Computed values

Bi0.2Sb1.8Te3 (space group R-3m), random alloy by r2SCAN+rVV10 => energy of formation -0.15 eV/atom
Ba2MgB6O12 (space group R-3), (10-11) surface, ending in O over O and 2 B by r²SCAN => outer atoms move out from slab middle (O) -0.85 Å